Compound	Space group	System	Theory	Remark	Result
Hf3Zr6N	Cmc21	C substituting for N, 1 in 4	r2SCAN+SOC	-	density of states N(E) averaged over approximately E_F ± 0.4 eV 0.751 states/eV per atom
Sr₂SbBr	I4₁/amd	-	DFT (PBEsol)	-	volume 34.8 A^3/atom
Sn₂TiTe₂Se₄	C2/m	-	rev-vdW-DF2	-	average distance from Se to its 3 nearest neighbors 2.724 Å; average distance from Te to its 3 nearest neighbors 2.921 Å
nickel sulfide NiS₂	-	sheet	r2SCAN meta-GGA	-	E_vac − E_CBM 4.39 eV
MgCd3HgSeTe4	Cm	-	DFT (PBEsol)	-	formation energy from the elements -0.44 eV atom⁻¹
rubidium beryllium chloride RbBeCl₃	C2/m	F substituting for Cl (4-fold site), substituted fraction x = 1/18	HSE06 hybrid DFT	-	computed largest eigenvalue gap in the neighborhood of the Fermi level 6.846 eV; computed occupied-unoccupied gap 6.846 eV
cesium rubidium palladium selenide CsRbPdSe₂	Imm2	-	TM	-	hole effective mass (harmonic mean over directions) 1.280 mₑ
Ti₅Cr intermetallic	Cmmm	(1 0 0) surface, 4.5 Å thick	DFT (PBEsol)	-	surface energy 1.96 J/m2
VCr₂ intermetallic	I4/mmm	(0 0 1) surface, 4.3 Å thick	PBEsol+SOC	doubtful	net magnetization 1.15 μB per atom
cesium yttrium tin chloride CsYSnCl₆	P312	(112̄0) surface, 7.2 Å thick	MGGAC	-	E_vac − E_CBM 2.50 eV
Sr₂Ag intermetallic	I4/mcm	(1 0 1) surface, 15.8 Å thick	WC	doubtful	density of states N(E) averaged over approximately E_F ± 0.2 eV 0.777 states/eV per atom
Ca₄PdAg intermetallic	P4/mcc	(1 1 0) surface, 10.4 Å thick	DFT-LDA	-	vacuum work function 1.88 eV
GaSiO₃ (112̄0)	P3̄1m	9.4 Å thick	HSEsol	-	ionisation energy 8.23 eV
Zr3Fe	P4/mmm	(110) surface, 6.8 Å film	r2SCAN meta-GGA	-	computed energy gap 0.00 eV
RbAlPH	P63mc	Si substituting for P, 1 in 18	r2SCAN meta-GGA	-	substitutional energy 2.58 eV
yttrium manganese palladium silicide YMnPdSi₂	-	(100) film, thickness of about 8 Å, with substitution of the outermost Mn by Re	DFT (PBEsol)	-	vacuum work function 4.46 eV